{"compound": "amorphous In2O3", "system": "O atom (neighbours In at 2.11 Å (which has 5 O), In at 2.19 Å (6 O), In at 2.31 Å (6 O), In at 2.34 Å (6 O), In at 2.62 Å (6 O); 2.44 Å from the defect) at an O vacancy (charge +2; the missing O was bonded to 3 In; nearest metals In at 2.2 Å, In at 2.3 Å, In at 2.4 Å, In at 3.1 Å and In at 3.2 Å)", "method": "HSE06 on r²SCAN geometries", "remark": "such values missed their lab check; a learned potential made the glass; the sign means little, as η is near 1", "¹⁷O C_Q [MHz]": 2.18, "quadrupole asymmetry parameter η": 0.91}
{"compound": "amorphous In-Ga-Zn oxide (In:Ga:Zn = 2:3:1)", "system": "O atom (bonded to 2 In, 1 Ga and 1 Zn at 1.88 to 2.23 Å), defect-free, quenched sample 5", "method": "LAK on r²SCAN geometries", "remark": "such values missed their lab check; a learned potential made the glass", "¹⁷O C_Q [MHz]": 4.32}
{"compound": "amorphous In-Zn-O with In:Zn = 2:1", "system": "O atom (bonded to 1 In and 2 Zn at 1.91 to 2.30 Å), undefected host, quenched structure no. 5", "method": "r²SCAN with semicore states", "remark": "such values missed their lab check; a learned potential made the glass", "¹⁷O C_Q [MHz]": 4.50}
{"compound": "amorphous Ga-Zn-O with Ga:Zn = 5:1", "system": "O atom (bonded to 3 Ga at 1.85 to 1.89 Å) (the higher in coupling of 2 such), undefected host, quenched structure no. 7", "method": "LAK on r²SCAN geometries", "remark": "such values missed their lab check; a learned potential made the glass", "¹⁷O C_Q [MHz]": 5.30}
{"compound": "amorphous InGaZnO_x (In/Ga/Zn molar ratio 3/2/1)", "system": "O atom (bonded to 3 In and 1 Ga; 2.81 Å from the defect) at an O vacancy (charge +2; the missing O was bonded to 2 In and 1 Ga; nearest metals Ga at 2.1 Å, In at 2.4 Å, In at 2.4 Å, In at 3.5 Å and Ga at 3.7 Å)", "method": "r²SCAN", "remark": "such values missed their lab check; a learned potential made the glass; the sign means little, as η is near 1", "¹⁷O C_Q [MHz]": 2.41, "quadrupole asymmetry parameter η": 0.99}
{"compound": "amorphous In-Ga-Zn oxide (In:Ga:Zn = 1:3:6)", "system": "O atom (bonded to 2 Ga and 2 Zn; to 2 Ga and 1 Zn without the defect; 3.83 Å from the defect) at an O vacancy (charge +2; the missing O was bonded to 1 In and 3 Zn; nearest metals Zn at 2.2 Å, Zn at 2.2 Å, Zn at 2.3 Å, In at 2.4 Å and Zn at 3.0 Å)", "method": "r²SCAN", "remark": "such values missed their lab check; a learned potential made the glass; includes a lasting rearrangement of the glass", "¹⁷O C_Q [MHz]": 5.07, "quadrupole asymmetry parameter η": 0.47}
{"compound": "amorphous Ga-Zn-O with Ga:Zn = 1:5", "system": "O atom (bonded to 1 Ga and 2 Zn; to 2 Ga and 2 Zn without the defect; 2.26 Å from the defect) at an O vacancy holding one H (charge +1; as H on metal; the missing O was bonded to 1 Ga and 3 Zn; nearest metals Zn at 1.9 Å, Ga at 2.0 Å, Zn at 2.0 Å, Zn at 2.4 Å and Zn at 3.1 Å)", "method": "r²SCAN", "remark": "such values missed their lab check; a learned potential made the glass", "¹⁷O C_Q [MHz]": 3.81, "quadrupole asymmetry parameter η": 0.51}
{"compound": "amorphous InGaZnO_x (In/Ga/Zn molar ratio 2/1/2)", "system": "O atom (bonded to 1 In, 1 Ga and 2 Zn; to 1 In and 2 Zn without the defect; 3.44 Å from the defect) at interstitial H (charge +1; as a hydroxyl; nearest metals Zn at 2.3 Å, Ga at 2.5 Å, Zn at 2.5 Å, In at 2.7 Å and Ga at 2.9 Å)", "method": "HSE06 on r²SCAN geometries", "remark": "such values missed their lab check; a learned potential made the glass", "¹⁷O C_Q [MHz]": 2.53}